Crystal & System & Method & Result \\
\hline
antipolar orthorhombic (Pbca) HfO$_2$ doped with 6.25 cat.% La, charge-compensated by oxygen vacancies on 1.56% of the O sites & coherent with the (111) plane of the polar phase at -3% biaxial strain, in its own most stable orientation, one SQS supercell (Hf$_{30}$La$_2$O$_{63}$) & r²SCAN+rVV10 & volume per cation site 32.39 Å^3; average in-plane stress (positive = tensile, negative = compressive) -13.3 GPa \\
Ge-doped wurtzite Zn$_{0.67}$Mg$_{0.33}$O with Ge on 4.17% of cation sites and charge-compensating vacancies on 4.17% of cation sites & zero external stress, random alloy modelled by one Zn$_{28}$Mg$_{16}$Ge$_2$O$_{48}$ SQS & r²SCAN+rVV10 & volume per cation site 23.38 Å^3; c/a ratio 1.578; mean wurtzite u value 0.3909 \\
Ce-substituted Pca2₁ ZrO$_2$, 12.5% of cation sites & (001) epitaxial film, +2% biaxial strain, alloy modeled by one Zr$_{28}$Ce$_4$O$_{64}$ SQS, polarization reversal of 32 formula units along the lowest path found without constraints & r²SCAN+rVV10 & saddle-point volume per cation site 36.02 Å^3; computed band-gap energy (at the transition state) 2.30 eV \\
antipolar orthorhombic (Pbca) HfO$_2$ doped with 6.25 cat.% Y, charge-compensated by oxygen vacancies on 1.56% of the O sites & coherent with the (111) plane of the polar phase at +2% biaxial strain, in its own most stable orientation, one SQS supercell (Hf$_{30}$Y$_2$O$_{63}$) & r²SCAN+rVV10 & volume per cation site 34.17 Å^3; average in-plane stress (positive = tensile, negative = compressive) 7.5 GPa \\